DFT results

With r²SCAN, we obtain for La2AgAu4Al3 (space group P-4m2) a real permittivity ε′ at 633 nm of -6.6 and an imaginary relative permittivity (2nk) at 633 nm of 15.

Calculations on Ta2Co3Ga (space group P63/mmc) with r²SCAN yield a real permittivity ε′ at 633 nm of -0.43 and an imaginary relative permittivity (2nk) at 633 nm of 24.